First-principles data

| Compound | Space group | Case | lab value | Method | Result |
|---|---|---|---|---|---|
| Ti₂CN | Pmmn, No. 59 | O_N, sublattice concentration 1/8 | - | DFT (r2SCAN) | cell length a 3.026 Å; b-axis length 4.271 Å; lattice parameter c 6.076 Å; ⟨dNN⟩ (dopant site, 6-fold coordination) 2.213 Å; ΔV/V (per-atom volumes) 0.227 % |
| PbSnSeTe | R3m, No. 160 | - | - | DFT (PBEsol) | cell length a 4.371 Å; lattice parameter c 21.41 Å; crystallographic density Dx 7.488 g/cc; mean nearest-neighbour distance 3.041 Å; minimum interatomic distance 2.974 Å |
| Ti₅Ge₃ | P6₃/mcm, No. 193 | vanadium replacing titanium (8-fold site), x_V = 5% | - | DFT (PBEsol) | cell length a 7.486 Å; lattice parameter c 5.132 Å; ⟨dNN⟩ (dopant site, 8-fold coordination) 2.596 Å; ΔV/V (per-atom volumes) -0.736 % |
| Sn₃S₄Se₂ | P3̄m1, No. 164 | - | - | PBE+D3(BJ) | cell length a 3.726 Å; lattice parameter c 17.74 Å |
| Y₂InN₃ | P3̄m1, No. 164 | - | - | DFT (r2SCAN) | cell length a 3.436 Å; lattice parameter c 8.193 Å |
| ScAl3N4 | Cm | Mg substituting for Sc (site 2 of 2), 1 in 4 | - | DFT (PBE) | cell length a 21.16 Å; b-axis length 3.213 Å; lattice parameter c 5.606 Å; ⟨dNN⟩ (dopant site, 4-fold coordination) 2.055 Å; ΔV/V (per-atom volumes) -0.629 % |
| Pb3S2Se | I4/mmm | Cl substituting for S, 1 in 10 | - | DFT (PBEsol) | cell length a 4.238 Å; lattice parameter c 17.97 Å; ⟨dNN⟩ (dopant site, 6-fold coordination) 3.131 Å; ΔV/V (per-atom volumes) 0.953 % |
| GaAlP₂ | R3m, No. 160 | - | - | DFT (PBE) | cell length a 3.893 Å; lattice parameter c 19.07 Å |
| Ti₃C₂Si | P6₃/mmc, No. 194 | P_C, sublattice concentration 1/16 | - | DFT (r2SCAN) | cell length a 3.091 Å; lattice parameter c 17.74 Å; ⟨dNN⟩ (dopant site, 6-fold coordination) 2.285 Å; ΔV/V (per-atom volumes) 1.900 % |
| RuCu₂Al₆ | Cmmm, No. 65 | Pb_Al (next to 2 Cu and 2 Ru), x_Pb = 8.33% | - | DFT (PBEsol) | cell length a 5.824 Å; lattice parameter c 5.876 Å; ⟨dNN⟩ (dopant site, 4-fold coordination) 2.653 Å; ΔV/V (per-atom volumes) 3.549 % |
| InGaPSb | P3m1, No. 156 | (0001) biaxial strain ε∥ = +2%, ordered-cell indexing | - | DFT (PBE) | cell length a 4.359 Å; lattice parameter c 7.105 Å |
| aluminum nitride (AlN) | - | C_N, x_C = 12.5% | - | DFT (r2SCAN) | cell length a 3.142 Å; lattice parameter c 4.983 Å; ⟨dNN⟩ (dopant site, 4-fold coordination) 1.955 Å; ΔV/V (per-atom volumes) 2.284 % |
| Pd | - | (10-10) film, about 14 Å thick | - | DFT (PBE) | cell length a 2.766 Å; b-axis length 4.641 Å; mean nearest-neighbour distance 2.730 Å; z_max − z_min of the atomic positions 12.29 Å |
| Y₆ScInN₈ | C2/m, No. 12 | - | - | DFT (PBE) | cell length a 22.29 Å; b-axis length 3.426 Å; lattice parameter c 5.947 Å |
| HgZnSeTe | R3m, No. 160 | In_Hg, sublattice concentration 1/7 | - | DFT (r2SCAN) | cell length a 4.348 Å; lattice parameter c 21.43 Å; ⟨dNN⟩ (dopant site, 4-fold coordination) 2.701 Å; ΔV/V (per-atom volumes) 0.967 % |
| AuIn₂ | Fm3̄m, No. 225 | - | a = 6.51 Å (CaF2 type), density 10.3 g/cm³ | DFT (PBEsol) | cell length a 6.537 Å; crystallographic density Dx 10.14 g/cc; mean nearest-neighbour distance 2.830 Å; minimum interatomic distance 2.830 Å |